Simulation summary

With DFT-PBE, we obtain for the (001) surface of PtGa in P213 (9.9 Å film) an average nearest-neighbor distance of 2.574 Å, a slab thickness between the outermost nuclei of 8.200 Å and a separation of the closest pair of atoms of 2.524 Å.
With DFT-PBEsol, we obtain for a thin (0001)-oriented layer of Al2 Mg1 (≈7-Å-thick layer, film plane {111} in the underlying cubic frame, outermost Al exchanged for In) an average nearest-neighbor distance of 2.960 Å, a thickness excluding van der Waals radii of 5.341 Å and a distance from a substituted site to the nearest host atom in the film of 3.171 Å.
With r2SCAN+D3(BJ), we obtain for a nanosheet of ordered HfS$_{1.25}$Se$_{0.75}$ in Cm, monoclinic (1 layer thick) an average nearest-neighbor distance of 2.563 Å, a thickness excluding van der Waals radii of 3.319 Å, an a-axis length of 3.677 Å and a b of 12.70 Å.
With DFT-PBEsol, we obtain for the (100) facet of cubic germanium telluride in Fm$\bar{3}$m, cubic (6.0-Å-thick slab) (remark: doubtful: the cells may differ in a second way, such as a distortion that only some of them made, so their differences needn't come from the stated change) an average nearest-neighbor distance of 2.700 Å, a slab thickness between the outermost nuclei of 3.062 Å and a separation of the closest pair of atoms of 2.700 Å.
Calculations on a (110) film of CoSi2 (about 10 Å thick, with Mo for the outermost Co) with DFT-PBEsol yield an average nearest-neighbor distance of 2.305 Å, a thickness excluding van der Waals radii of 7.885 Å and a distance from a substituted site to the nearest host atom in the film of 2.379 Å.
With DFT-PBEsol, we obtain for the (110) facet of Ga1 In1 Pt1 in F$\bar{4}$3m, cubic (4.4-Å-thick slab) an average nearest-neighbor distance of 2.545 Å, a slab thickness between the outermost nuclei of 2.865 Å and a separation of the closest pair of atoms of 2.456 Å.
Calculations on the (0001) surface of Fe2PtNi9 in P-3m1 (6.2 Å film) with DFT-PBE yield an average nearest-neighbor distance of 2.519 Å, a slab thickness between the outermost nuclei of 4.136 Å and a separation of the closest pair of atoms of 2.511 Å.
With DFT-PBE, we obtain for the (101) facet of CuAl2-type Ta$_{2}$Ni in I4/mcm, tetragonal (3.8-Å-thick slab) an average nearest-neighbor distance of 2.520 Å, a slab thickness between the outermost nuclei of 2.189 Å and a separation of the closest pair of atoms of 2.486 Å.
With DFT (LDA), we obtain for the (11$\bar{2}$0) facet of Mg1 O3 Zn2 in P3m1, trigonal (9.6-Å-thick slab) an average nearest-neighbor distance of 1.904 Å, a slab thickness between the outermost nuclei of 7.997 Å and a separation of the closest pair of atoms of 1.830 Å.
Calculations on a nanosheet of indium monosulfide (InS) in P6$_{3}$/mmc, hexagonal (N = 2 layers) with PBE+D3(BJ) yield an average nearest-neighbor distance of 2.537 Å, a thickness excluding van der Waals radii of 13.30 Å and a mean interlayer spacing ⟨d⟩ of 8.113 Å.
With PBE+D3(BJ), we obtain for a nanosheet of hafnium nitride bromide (HfNBr) in Pmmn, orthorhombic (1 layer thick) an average nearest-neighbor distance of 2.328 Å, a thickness excluding van der Waals radii of 5.889 Å, an a-axis length of 3.553 Å and a b of 4.101 Å.
Calculations on a thin (10$\bar{1}$0)-oriented layer of tantalum nitride (TaN) (about 7 Å thick, with niobium in place of the outermost tantalum) with DFT (LDA) yield an average nearest-neighbor distance of 2.062 Å, a thickness excluding van der Waals radii of 5.579 Å and a distance from a substituted site to the nearest host atom in the film of 2.048 Å.
Calculations on the (10$\bar{1}$0) facet of Hf1 Re2 in P6$_{3}$/mmc, hexagonal (4.5-Å-thick slab) with DFT-PBEsol yield an average nearest-neighbor distance of 2.612 Å, a slab thickness between the outermost nuclei of 2.872 Å and a separation of the closest pair of atoms of 2.352 Å.
With DFT (LDA), we obtain for the (100) facet of ordered W$_{0.5}$Mo$_{0.5}$Si$_{2}$ in C2/m, monoclinic (15.6-Å-thick slab) an average nearest-neighbor distance of 2.544 Å, a slab thickness between the outermost nuclei of 14.06 Å and a separation of the closest pair of atoms of 2.491 Å.
Calculations on the (11$\bar{2}$0) facet of ferroelectric lithium tantalate in R3c, rhombohedral (5.2-Å-thick slab) with DFT-PBE yield an average nearest-neighbor distance of 1.874 Å, a slab thickness between the outermost nuclei of 4.895 Å and a separation of the closest pair of atoms of 1.818 Å.
Calculations on a nanosheet of skippenite (Bi$_{2}$Se$_{2}$Te) in R$\bar{3}$m, rhombohedral (N = 2 layers) with PBE+D3(BJ) yield an average nearest-neighbor distance of 2.942 Å, a thickness excluding van der Waals radii of 16.98 Å and a mean interlayer spacing ⟨d⟩ of 9.694 Å.
With DFT-PBEsol, we obtain for the (001) facet of rocksalt manganese(II) oxide in Fm$\bar{3}$m, cubic (6.5-Å-thick slab) (remark: not the ground state) an average nearest-neighbor distance of 2.170 Å, a slab thickness between the outermost nuclei of 4.477 Å and a separation of the closest pair of atoms of 2.170 Å.
With DFT-PBEsol, we obtain for a thin (001)-oriented layer of Hf1 Ni1 (about 8 Å thick, with zirconium in place of the outermost hafnium) an average nearest-neighbor distance of 2.549 Å, a thickness excluding van der Waals radii of 5.914 Å and a distance from a substituted site to the nearest host atom in the film of 2.566 Å.
With DFT-PBE, we obtain for a sheet of GeBiSbTe2Se2 an average nearest-neighbor distance of 2.917 Å, a thickness excluding van der Waals radii of 10.74 Å, an a-axis length of 4.218 Å, a mean nearest-neighbour (NN) distance of tellurium for a coordination number of 3 of 2.997 Å and a mean nearest-neighbour (NN) distance of selenium for a coordination number of 3 of 2.857 Å.
Calculations on the (001) facet of B1 In2 in Pnnm, orthorhombic (7.6-Å-thick slab) with DFT-PBE yield an average nearest-neighbor distance of 2.302 Å, a slab thickness between the outermost nuclei of 5.662 Å and a separation of the closest pair of atoms of 2.278 Å.
Calculations on the (010) surface of Fe3Co2Ni in Cmmm (5.8 Å film) with DFT-PBE yield an average nearest-neighbor distance of 2.425 Å, a slab thickness between the outermost nuclei of 4.011 Å and a separation of the closest pair of atoms of 2.382 Å.
Calculations on the (100) facet of Ge2 Si2 Ta1 Ti1 in C2, monoclinic (6.4-Å-thick slab) with DFT-r2SCAN yield an average nearest-neighbor distance of 2.576 Å, a slab thickness between the outermost nuclei of 4.527 Å and a separation of the closest pair of atoms of 2.513 Å.
Calculations on the (10$\bar{1}$0) facet of delafossite copper indium oxide (4.8-Å-thick slab) with DFT-PBE yield an average nearest-neighbor distance of 1.895 Å, a slab thickness between the outermost nuclei of 4.296 Å and a separation of the closest pair of atoms of 1.737 Å.
Calculations on the (100) facet of Pb1 Pd2 Y2 in P4/mbm, tetragonal (7.7-Å-thick slab) with DFT-r2SCAN yield an average nearest-neighbor distance of 2.867 Å, a slab thickness between the outermost nuclei of 5.972 Å and a separation of the closest pair of atoms of 2.778 Å.